Computed values

[r2SCAN meta-GGA] PbZrO3 (R-3c): mass per unit volume = 8.13 g/cm^3, atomization energy per atom = 6.10 eV per atom; vs measured: PbZrO3 (Pbam): density = 8.3 g/cm³
[PBE against the same mixture] AlRuFe₂ (F4̄3m), compare: mixture: PBE energy relative to the mixture of competing phases = 111 meV atom⁻¹